First-principles data

PBE gives In substituting for Cd (site 2 of 4) in ordered CdSe0.25Te0.75 (Pm, no. 6) (1/16 substitution) a theoretical HOMO-LUMO energy gap ΔEHL of 0.000 eV.

In experiments on LiIn (Fd-3m), the density is 5.158 g/cm³ (single crystal, 293 K). r²SCAN gives LiIn (Pm-3m, no. 221) a lattice parameter a of 3.357 Å, a ρ of 5.343 g/cc, an average nearest-neighbor distance ⟨dNN⟩ of 2.907 Å and a smallest interatomic separation of 2.907 Å.